Computed values

crystal & symmetry & system & functional & remark & result \\
\hline
γ-Nb4N3 & I4/mmm & - & r2SCAN+rVV10 & - & incompressibility 306 GPa \\
Sr2Cu2ZrS5 & C2/m & - & r2SCAN's bands fitted to HSE06's (with spin-orbit coupling) & - & input bandgap (HSE06+SOC) 0.91 eV \\
Ge$_{3}$Te$_{4}$ & R$\bar{3}$m & temperature: 300 & HSE06+D3 & without scattering by electrons; metallic, and in good metals electrons carry most of the heat; the lattice part leaves out scattering by electrons, so may be too high & BTE-calculated κ$_{latt}$ in the direction of easiest heat flow at 300 K (DFT-HSE06) 3.32 W m⁻¹ K⁻¹; direction-averaged LTC in the isotopically pure limit at 300 K (phonon BTE at the HSE06 level) 2.72 W m⁻¹ K⁻¹; phonon thermal conductivity along a at 300 K from the BTE with HSE06 force constants 3.32 W m⁻¹ K⁻¹; phononic thermal conductivity κ$_{ph}$ parallel to the crystallographic b axis at 300 K from the BTE at the HSE06 level 3.32 W m⁻¹ K⁻¹; lattice thermal conductivity along the c axis at 300 K (BTE, HSE06) 1.37 W m⁻¹ K⁻¹ \\
RbErO$_{2}$ & R$\bar{3}$m & - & PBEsol, with HSE06's band energies & - & acoustic-mode share of the resistance to electron transport, to the nearest 5 percent 5 %; electron transport relaxation time τ$_{e}$ 16 fs; mobility of electrons along the most favourable axis, calculated with full matrix elements 56 cm² V⁻¹ s⁻¹; thermopower magnitude at an electron density of 10¹⁸ cm⁻³ from the same model 470 uV/K; HSE06 electron DOS effective mass 1.25 m₀; electron mobility perpendicular to the c axis in a tetragonal, trigonal or hexagonal crystal 56 cm² V⁻¹ s⁻¹ \\
HfPd$_{15}$Sn$_{4}$ & P4/mmm & - & r2SCAN+rVV10 & - & density 11.85 g/cc; energy above the convex hull of competing phases -1 meV/atom; cohesive energy per atom 4.97 eV atom⁻¹; density of states at the Fermi energy 0.17 per eV per atom \\
Ba$_{2}$InSbO$_{6}$ & Fm$\bar{3}$m & - & DFT-r2SCAN & - & LTC in the direction of easiest heat flow at 300 K from the phonon Boltzmann equation at the r2SCAN level 5.27 W m⁻¹ K⁻¹ \\
orthorhombic Sr$_{2}$Si & - & - & Boltzmann equation in r2SCAN & - & r2SCAN BTE coherent share of κ$_{lat}$ at 300 K 9.00 %; r2SCAN Boltzmann-transport lattice thermal conductivity anisotropy (highest/lowest direction) at 300 K 1.19; lowest directional κ$_{L}$ at 300 K (r2SCAN, phonon BTE) 1.39 W m⁻¹ K⁻¹; mean relative spectral width of the phonon modes at 300 K from Boltzmann transport theory at the r²SCAN level 2.20 %; r2SCAN direction-averaged lattice thermal conductivity κ$_{L}$ at 300 K 1.5 W m⁻¹ K⁻¹ \\
K$_{2}$CdGeS$_{4}$ & I$\bar{4}$2m & - & DFT-HSE06 & - & calculated lowest direct bandgap 3.84 eV \\